{"compound": "V_O + H near the interface of a-Al₂O₃ on a-InGa₃Zn₂O₈", "system": "a-Al₂O₃ side of interface 1, d = 5.2 Å", "method": "DFT-HSE06", "remark": "one site in one model; one charge is only metastable; the passivant doesn't stay bonded at the defect; this method missed its lab check", "thermodynamic transition level ε(+3/+2) relative to the valence band maximum of amorphous InGa₃Zn₂O₈ [eV]": 4.01}